DFT results

Calculations on hexagonal rubidium iridium sulfide (RbIrS<sub>2</sub>) in P6<sub>3</sub>/mmc, No. 194 with PET-OMat-S (machine-learned potential) yield an elastic constant C44 of 28.48 GPa, a Poisson's ratio (Hill average) of 0.265, a longitudinal speed of sound in a polycrystal of 4.104 km/s, a transverse speed of sound in a polycrystal of 2.319 km/s and an elastic Debye temperature of 276.2 K.
With PET-OMat-S (machine-learned potential), we obtain for trigonal In<sub>6</sub>P<sub>3</sub>AsSb<sub>2</sub> in P3m1, No. 156 an elastic constant C44 of 19.63 GPa, a Poisson's ratio (Hill average) of 0.297, a Vickers hardness (empirical estimate) of 3.289 GPa, a longitudinal speed of sound in a polycrystal of 3.871 km/s, a transverse speed of sound in a polycrystal of 2.079 km/s and an elastic Debye temperature of 221.9 K.
Calculations on trigonal Ba<sub>6</sub>SbP<sub>5</sub> in P31m, No. 157 with PET-OMat-S (machine-learned potential) yield an elastic constant C44 of 15.56 GPa, a Poisson's ratio (Hill average) of 0.316, a longitudinal speed of sound in a polycrystal of 3.436 km/s, a transverse speed of sound in a polycrystal of 1.781 km/s and an elastic Debye temperature of 180.3 K.
Calculations on rhombohedral AgIn<sub>4</sub> intermetallic in R-3m, No. 166 with MACE-MPA-0 (machine-learned potential) yield an elastic constant C44 of 6.93 GPa, a Poisson's ratio (Hill average) of 0.434, a longitudinal speed of sound in a polycrystal of 2.376 km/s, a transverse speed of sound in a polycrystal of 0.809 km/s and an elastic Debye temperature of 93.68 K.
With DFT-HSE06, we obtain for cubic Rb<sub>2</sub>SeBr<sub>6</sub> in Fm-3m, No. 225 (in the unit cell of Rb<sub>2</sub>SeCl<sub>6</sub>) an elastic constant C44 of 15.92 GPa, a Poisson's ratio (Hill average) of 0.309, a longitudinal speed of sound in a polycrystal of 3.091 km/s, a transverse speed of sound in a polycrystal of 1.626 km/s and an elastic Debye temperature of 175.1 K.
With DFT-PBEsol, we obtain for cubic scandium titanium oxide (Sc<sub>3</sub>TiO) in Pm-3m, No. 221 (remark: not the ground state) an elastic constant C44 of 68.76 GPa, a Poisson's ratio (Hill average) of 0.285, a longitudinal speed of sound in a polycrystal of 6.388 km/s, a transverse speed of sound in a polycrystal of 3.502 km/s and an elastic Debye temperature of 451.6 K.
With SevenNet-l3i5 (machine-learned potential), we obtain for rhombohedral Pb<sub>7</sub>S<sub>2</sub>SeTe<sub>4</sub> in R3m, No. 160 an elastic constant C44 of 32.88 GPa, a Poisson's ratio (Hill average) of 0.285, a longitudinal speed of sound in a polycrystal of 3.006 km/s, a transverse speed of sound in a polycrystal of 1.649 km/s and an elastic Debye temperature of 172.2 K.
With PET-OMat-S (machine-learned potential), we obtain for Cd2PbSiP4 in I-42m an elastic constant C44 of 40.22 GPa, a Poisson's ratio (Hill average) of 0.288, a longitudinal speed of sound in a polycrystal of 4.423 km/s, a transverse speed of sound in a polycrystal of 2.413 km/s and an elastic Debye temperature of 275.1 K.
With SevenNet-l3i5 (machine-learned potential), we obtain for tetragonal Zr<sub>4</sub>HfC<sub>4</sub>P in I4/mmm, No. 139 an elastic constant C44 of 89.99 GPa, a Poisson's ratio (Hill average) of 0.250, a longitudinal speed of sound in a polycrystal of 7.075 km/s, a transverse speed of sound in a polycrystal of 4.084 km/s and an elastic Debye temperature of 558.1 K.
With DFT-PBEsol, we obtain for cubic AlYMg<sub>2</sub> intermetallic in Fm-3m, No. 225 an elastic constant C44 of 39.47 GPa, a Poisson's ratio (Hill average) of 0.312, a longitudinal speed of sound in a polycrystal of 5.021 km/s, a transverse speed of sound in a polycrystal of 2.625 km/s and an elastic Debye temperature of 314.2 K.
Calculations on LaFe2Pb in P63/mmc with DFT-r2SCAN (remark: doubtful) yield an elastic constant C44 of 22.31 GPa, an orbital moment of the most magnetic element of 0.088 μB, a Poisson's ratio (Hill average) of 0.337, a longitudinal speed of sound in a polycrystal of 3.430 km/s, a transverse speed of sound in a polycrystal of 1.703 km/s and an elastic Debye temperature of 200.3 K.
Calculations on Mn2FePtPd2 in P4mm with MACE-MPA-0 (machine-learned potential) (remark: not the ground state) yield an elastic constant C44 of 96.33 GPa, a Poisson's ratio (Hill average) of 0.326, a longitudinal speed of sound in a polycrystal of 4.739 km/s, a transverse speed of sound in a polycrystal of 2.406 km/s and an elastic Debye temperature of 326.9 K.
Calculations on tetragonal Ti<sub>2</sub>CrZn intermetallic in P4/mmm, No. 123 with MACE-MPA-0 (machine-learned potential) yield an elastic constant C44 of 35.80 GPa, a Poisson's ratio (Hill average) of 0.351, a longitudinal speed of sound in a polycrystal of 5.199 km/s, a transverse speed of sound in a polycrystal of 2.493 km/s and an elastic Debye temperature of 340.6 K.
With SevenNet-l3i5 (machine-learned potential), we obtain for tetragonal CrRh<sub>4</sub>CuAl<sub>2</sub> intermetallic in P4/mmm, No. 123 an elastic constant C44 of 105.2 GPa, a Poisson's ratio (Hill average) of 0.357, a longitudinal speed of sound in a polycrystal of 5.817 km/s, a transverse speed of sound in a polycrystal of 2.745 km/s and an elastic Debye temperature of 387.2 K.
With PET-OMat-S (machine-learned potential), we obtain for tetragonal cesium rubidium calcium antimonide (CsRbCa<sub>2</sub>Sb<sub>2</sub>) in P4mm, No. 99 an elastic constant C44 of 5.89 GPa, a Poisson's ratio (Hill average) of 0.280, a longitudinal speed of sound in a polycrystal of 2.877 km/s, a transverse speed of sound in a polycrystal of 1.592 km/s and an elastic Debye temperature of 150.7 K.
With PBEsol+D3(BJ), we obtain for CsAuBr2 in P4/nmm an elastic constant C44 of -0.47 GPa.
Calculations on CrCu7 in Fm-3m with DFT-PBEsol yield an elastic constant C44 of 84.72 GPa, a largest spin moment on one atom of 3.253 μB, a Poisson's ratio (Hill average) of 0.352, a longitudinal speed of sound in a polycrystal of 5.082 km/s, a transverse speed of sound in a polycrystal of 2.430 km/s and an elastic Debye temperature of 358.2 K.
With PET-OMat-S (machine-learned potential), we obtain for tetragonal palladium silver telluride (Pd<sub>5</sub>Ag<sub>2</sub>Te) in I4mm, No. 107 an elastic constant C44 of 32.38 GPa and a Poisson's ratio (Hill average) of 0.432.
With MACE-MPA-0 (machine-learned potential), we obtain for Y3Sb2Te in P-3m1 an elastic constant C44 of 48.89 GPa, a Poisson's ratio (Hill average) of 0.256, a longitudinal speed of sound in a polycrystal of 4.149 km/s, a transverse speed of sound in a polycrystal of 2.377 km/s and an elastic Debye temperature of 253.3 K.
With MACE-MPA-0 (machine-learned potential), we obtain for tetragonal Mo<sub>2</sub>Ir<sub>3</sub>Zn intermetallic in P4/mmm, No. 123 an elastic constant C44 of 164.9 GPa, a Poisson's ratio (Hill average) of 0.278, a longitudinal speed of sound in a polycrystal of 5.447 km/s, a transverse speed of sound in a polycrystal of 3.023 km/s and an elastic Debye temperature of 409.2 K.
Calculations on cubic MnCr<sub>3</sub>Pt<sub>12</sub> intermetallic in Im-3m, No. 229 with DFT-PBEsol yield an elastic constant C44 of 125.4 GPa, a largest spin moment on one atom of 3.771 μB, a Poisson's ratio (Hill average) of 0.323, a longitudinal speed of sound in a polycrystal of 4.670 km/s, a transverse speed of sound in a polycrystal of 2.389 km/s and an elastic Debye temperature of 327.3 K.
With SevenNet-l3i5 (machine-learned potential), we obtain for Rh8Cu in I4/mmm an elastic constant C44 of 141.5 GPa, a Poisson's ratio (Hill average) of 0.326, a longitudinal speed of sound in a polycrystal of 5.640 km/s, a transverse speed of sound in a polycrystal of 2.866 km/s and an elastic Debye temperature of 396.5 K.
With MACE-MPA-0 (machine-learned potential), we obtain for Ti4Mn2Ir4NiPtAl4 in I-42m an elastic constant C44 of 112.5 GPa, a Poisson's ratio (Hill average) of 0.346, a longitudinal speed of sound in a polycrystal of 4.945 km/s, a transverse speed of sound in a polycrystal of 2.397 km/s and an elastic Debye temperature of 332.1 K.
Calculations on tetragonal GdScSn intermetallic in I4/mmm, No. 139 with PET-OMat-S (machine-learned potential) yield an elastic constant C44 of 24.93 GPa, a Poisson's ratio (Hill average) of 0.266, a longitudinal speed of sound in a polycrystal of 3.793 km/s, a transverse speed of sound in a polycrystal of 2.143 km/s and an elastic Debye temperature of 235.4 K.